DFT results

PBEsol ΔSCF on r2SCAN+rVV10 geometries gives an O atom (in a molecule with no bond to the surface; bonded to H and C; donating an H bond to O) of intact adsorbed acetic acid on SiO2(101) (α-cristobalite, OSiMe3: 2.4 nm⁻², OH: 2.4 nm⁻²) (coverage 0.61 per nm²) (remark: its lab check passed, but had no case like this; one of several forms of this termination; at best metastable, as a reacted form is lower) a core-level O 1s binding energy (from the vacuum level of the adsorbate-free surface, calibrated to one measured line) of 538.53 eV and a core-level O 1s binding-energy shift (relative to the substrate's own line) of 1.31 eV.